Calculated properties

crystal  functional  remark  calculated Tauc optical gap [eV]  index of refraction (n) for 633 nm light
zirconium hafnium oxynitride glass (Hf/(Zr+Hf) = 0.38, N/(N+O) = 0.38)  r2SCAN with HSE06's shift  a learned potential made the glass  3.33  2.480